{"compound": "ordered CdS0.5Se0.5", "space_group": "Cm, No. 8", "system": "Cm order with 50% unlike pairs", "method": "Stillinger-Weber (force field)", "energy relative to the Cm order with 44% unlike pairs [meV/atom]": -0.776}
{"compound": "GaAl2N3", "space_group": "Cm, No. 8", "system": "Cm order with 39% unlike pairs", "method": "PET-OMat-S (machine-learned potential)", "energy relative to the Cm order with 44% unlike pairs [meV/atom]": -0.378}